With PET-OMat-S (machine-learned potential), we obtain for MgTlBiCl6 (No. 149) a lowest zone-centre optic mode frequency (negative when imaginary) of 31.34 cm-1.

Calculations on Cs2PdF6 (No. 164) with DFT (r2SCAN) yield a lowest zone-centre optic mode frequency (negative when imaginary) of 57.64 cm-1, a mean electronic dielectric constant ε∞ of 2.538, a static refractive index n(0) averaged over directions of 1.593 and a birefringence (ne − no) of -0.035.